Simulation summary

- fluorine-functionalized amorphous Al2O3 at a coverage of 7.2 F/nm², reaction MoF6 → MoF5* + F*, surface cell area 1.11 nm², p = 10 Pa: transition-state theory on rev-vdW-DF2//r²SCAN+rVV10 (remark: this method missed its lab check on sticking probabilities; a lower, reacted state exists; includes a rearrangement of the surface; one patch of a glass that a learned potential made; the slab has a lower form) log10(r_fwd / s⁻¹) per site at 250 °C, reverse reaction neglected 4.2